- InGaZnO$_4$ (space group P2/m, No. 10), Sn-on-In substitution neighboring a Li-on-Zn substitution (Sn$_{In}$–Li$_{Zn}$), with its cations ordered, on the In site with 6 O neighbours at a mean 2.19 Å, net spin 1 μB at charge +1 and 0 μB at charge 0, in a metastable form at charge +1: HSE06 (remark: the pair isn't bound at some charges; the carrier changes its orbital on the way; from an extrapolated curve; such barriers missed their lab check, and real ones can be far lower) electron capture barrier from Marcus theory (initial charge state +1) 0.77 eV, hole capture barrier E$_b$ (classical, CCD, initial charge state q = 0) 0.14 eV, Marcus-theory energy barrier to hole capture, initial charge 0 0.16 eV
- a-In–Ga–Zn–O with cation ratio In:Ga:Zn = 2:1:2, Zn atom (bonded to 4 O; 3.17 Å from the defect) at interstitial H (charge -1; as a hydroxyl; nearest metals Zn at 2.6 Å, Zn at 2.7 Å, In at 2.7 Å, Ga at 3.0 Å and Zn at 3.2 Å): HSE06 on r²SCAN geometries (remark: such values missed their lab check; a learned potential made the glass; it may ionize in a larger cell; metals trap two of the electrons, and in HSE06 such forms are almost never as stable as charge +1; includes a lasting rearrangement of the glass) ⁶⁷Zn C_Q 21.3 MHz
- Si-C bond rupture in the SiF$_3$-C$_2$H$_5$ model cluster by HF(aq), representing a pristine or plasma-processed low-k film, 3 further explicit waters, etchant at 1 mol/L, associative path: DLPNO-CCSD(T)/CBS//B3LYP-D4 plus ωB97M-V/SMD solvation (remark: this method missed its lab check; the change with temperature is unreliable) decadic logarithm of the Eyring–Polanyi rate per bond in s⁻¹ at 80 °C with etchant at 1 mol dm⁻³ -10.1
- clean Y$_2$O$_3$(111) surface of the bixbyite phase, reaction Y(tfac)2* + Htfac(g) → Y(tfac)3* + H* (on O) (tfac = trifluoroacetylacetonate) at a top Y atom (originally bonded to 5 O), 1.94 nm² cell: ωB97M-V//r²SCAN+rVV10 (remark: not checked against measurements; a state may be metastable) ligand-uptake reaction energy -2.44 eV